With PBEsol, we obtain for tetragonal BaCu₂S₂ (uniaxially strained by -0.75% along [110]) (remark: without LO-TO splitting) a highest optical phonon frequency at Γ of 299 cm⁻¹.